First-principles data

ωB97M-V/SMD//B3LYP-D4 with 12 explicit outer waters plus a DLPNO-CCSD(T) correction found without them run on the aqueous equilibrium [B(OH)3] + C2H4O2 ⇌ [B(C2H3O2)(OH)2] + H2O, ligand, in any protonation state: acetate (remark: not checked against measurements, and ωB97M-V/SMD's mean absolute error on binding constants is 1.8 log units) finished: log Keq at 25 °C = -4.6
LC-ωPBE-D3(BJ)/SMD//B3LYP-D4 with no outer waters run on formation of [Sb(C2O4)(OH)(H2O)] and H2O from [Sb(OH)3] and C2H2O4 in aqueous solution, ligand, in any protonation state: oxalate (remark: not checked against measurements, and ωB97M-V/SMD's mean absolute error on binding constants is 8.1 log units) finished: log Keq at 25 °C = 5.3
DLPNO-CCSD(T)/CBS//B3LYP-D4 plus ωB97M-V/SMD solvation with no outer waters run on formation of [SnF2(OH)2(H2O)2] and H2O from [SnF(OH)3(H2O)2] and HF in aqueous solution (remark: not checked against measurements, and ωB97M-V/SMD's mean absolute error on binding constants is 8.1 log units) finished: log Keq at 25 °C = 6.5
ωB97M-V/SMD//B3LYP-D4 with no outer waters run on formation of [Sn(C2H4NO2)(OH)3(H2O)] from [Sn(OH)4(H2O)2] and C2H5NO2 in aqueous solution with release of 2 H2O, ligand, in any protonation state: glycinate (remark: not checked against measurements, and ωB97M-V/SMD's mean absolute error on binding constants is 8.1 log units) finished: log Keq at 25 °C = 8.7, ΔrG° at 25 °C = -49.5 kJ/mol
r²SCAN-D4/SMD//B3LYP-D4 with no outer waters run on [MoOF4(HF)](aq) + HF ⇌ [MoF6(H2O)](aq) (remark: not checked against measurements, and ωB97M-V/SMD's mean absolute error on binding constants is 8.1 log units) finished: log Keq at 25 °C = -11.2
ωB97M-V/SMD//B3LYP-D4 with no outer waters run on aqueous-phase addition reaction [MoO4]²⁻ + C6H5NO2 → [MoO3(C6H4NO2)(OH)]²⁻, ligand, in any protonation state: picolinate (remark: not checked against measurements, and ωB97M-V/SMD's mean absolute error on binding constants is 8.1 log units) finished: log Keq at 25 °C = -1.8, ΔrG° at 25 °C = 10.0 kJ/mol
ωB97M-V/C-PCM//B3LYP-D4 with no outer waters run on [HfF4(OH)2]²⁻(aq) + HF(aq) ⇌ [HfF5(OH)]²⁻(aq) + H2O (remark: not checked against measurements, and ωB97M-V/SMD's mean absolute error on binding constants is 8.1 log units) finished: log Keq at 25 °C = 11.9
ωB97M-V/SMD//B3LYP-D4 with 12 explicit outer waters plus a DLPNO-CCSD(T) correction found without them run on [MoO4]²⁻(aq) + H4SiO4(aq) ⇌ [MoO3(H2SiO4)]²⁻(aq) + H2O, ligand, in any protonation state: silicate (remark: not checked against measurements, and ωB97M-V/SMD's mean absolute error on binding constants is 1.8 log units) finished: log Keq at 25 °C = -3.6